Simulation summary

Calculations on rhombohedral lanthanum nickel copper oxide La₂NiCuO₆ (R3̄) with PET-OMat-S (machine-learned potential) yield a compression modulus of 144 GPa.
Calculations on a substitutional K impurity at the Sr site in brownmillerite Sr₂In₂O₅ (x_K = 12.5%) with B1WC yield a calculated gap between the highest occupied and lowest unoccupied levels of 0.000 eV.